{"compound": "clean (001)-oriented monoclinic HfO2 surface", "system": "Si atom (in H5Si2; bonded to 2 H and Si, and to O of the surface) of reacted Si2H6 (split into H5Si2 (on Hf and O) and H (on Hf)), at a coverage of 0.95/nm²", "method": "r2SCAN ΔSCF on r2SCAN+rVV10 geometries", "remark": "its lab check passed, but had no case like this; the surface is metastable, as it has a lower form; other products may be lower", "core-level Si 2p3/2 binding energy (from the vacuum level of the adsorbate-free surface, calibrated to one measured line) [eV]": 107.05}
{"compound": "clean β-Si3N4(0001) surface", "system": "Si atom (bonded to 3 H and Si; 2.1 Å above the adsorbate-free surface's top heavy atom) of intact adsorbed Si2H6, at a coverage of 0.67/nm²", "method": "r2SCAN ΔSCF on r2SCAN+rVV10 geometries", "remark": "its lab check passed, but had no case like this; the surface is metastable, as it has a lower form; at best metastable, as a reacted form is lower", "core-level Si 2p3/2 binding energy (from the vacuum level of the adsorbate-free surface, calibrated to one measured line) [eV]": 106.71, "core-level Si 2p3/2 binding-energy shift (relative to the substrate's own line) [eV]": -0.10, "initial-state part of the Si 2p3/2 shift (relative to the substrate's own line) [eV]": 0.00, "final-state (screening) part of the Si 2p3/2 shift (relative to the substrate's own line) [eV]": -0.10}
{"compound": "Br/Si(100)-(2×1) (1 ML, one Br per dimer atom)", "system": "surface Si atom (bonded to 3 Si, and to C of the adsorbate; 2.0 Å below the adsorbate-free surface's top heavy atom) beside reacted InMe3 (split into C2H6BrIn (with Br from the slab, with no bond to the surface) and CH3 (on Si)), at a coverage of 0.85/nm²", "method": "PBEsol ΔSCF on r2SCAN+rVV10 geometries", "remark": "its lab check passed, but had no case like this; other products may be lower", "core-level Si 2p3/2 binding energy (from the vacuum level of the adsorbate-free surface, calibrated to one measured line) [eV]": 104.79, "core-level Si 2p3/2 binding-energy shift (relative to the substrate's own line) [eV]": 0.04}